Calculated properties

compound, space group, system, method, result, measured
Ag8GeS6, Pna21, on the r2SCAN structure, CAM-B3LYP, calculated band gap 4.2 eV, "band gap = 1.39 eV (single crystal, photocurrent quantum yield spectra)"
tetragonal EuLi2GeS4, "I-42m, No. 121", -, r²SCAN+D4, lattice constant a 6.514 Å; lattice constant c 7.640 Å, "a = 6.545, c = 7.696 Å (tetragonal, 173 K)"
cadmium germanium phosphide chalcopyrite, -, -, r²SCAN0, calculated band gap 2.6 eV, band gap = 1.8 eV (0 K)
body-centered cubic silver phosphate, -, -, r2SCAN, cohesive energy 4.13 eV per atom, -